* monoclinic Ag₃InP₂O₈ (C2/m), +1.5% isotropic strain within the (001) plane: r²SCAN hole effective mass mh* harmonically averaged over directions 2.706 mₑ, E(ε) − E(0) 1.521 meV per atom, ⟨σ∥⟩ (tension positive) 1.317 GPa
* tetragonal FeNiCu₂ (P4mm): PET-OMat-S (machine-learned potential) elastic stiffness coefficient c44 94.65 GPa, ν_VRH 0.319, longitudinal sound velocity vl (polycrystalline) 5.176 km/s, polycrystalline transverse sound velocity 2.670 km/s, θD^el 394.3 K
* cubic Ba₂UCrO₆ (Fm3̄m): r²SCAN arithmetic mean of the Voigt and Reuss shear moduli 80.08 GPa, VRH-averaged elastic modulus E 204.4 GPa, maximum local spin moment 2.389 μ_B, ν_VRH 0.276, longitudinal sound velocity vl (polycrystalline) 5.824 km/s, polycrystalline transverse sound velocity 3.238 km/s
* triclinic C₁₀H₁₀Cl₂CdN₆O₂ (P1̄): r²SCAN+D3(BJ)-ATM calculated VBM–CBM gap 2.81 eV